Simulation summary

* elemental silicon in Fd-3m, #227, substitutional Tl on the Si site at the 90° Shockley partial dislocation, Burgers vector 1/6⟨112⟩, line along ⟨110⟩, glide plane (111), core structure: glide set, with the double-period reconstruction, one defect per 15.4 Å of line: dielectric-dependent r2SCAN hybrid on r2SCAN geometries (remark: the same calculation in r2SCAN missed its lab check) binding energy to the dislocation (positive if they attract, charge -1) 0.79 eV
* carborundum in F-43m, #216, Al interstitial at the Si-core Lomer dislocation, Burgers vector 1/2⟨110⟩, line along ⟨110⟩, glide plane (001), core structure: 5/7 ring, one defect per 12.3 Å of line: r2SCAN meta-GGA (remark: this method missed its lab check in Si; the crystal between the cell's cores is strongly sheared) binding energy to the dislocation (positive if they attract, Fermi level at mid-gap, charge +1 at the core and +3 in the bulk) 3.39 eV, binding energy to the dislocation (positive if they attract, charge +3) 3.20 eV